Computed values

rocksalt PbSe, (110) surface plane, 8.8 Å film / HSE06 hybrid DFT / electron affinity (EA): 3.35 eV [lab value: PbSe (Fm-3m): electron affinity = 4.2 eV]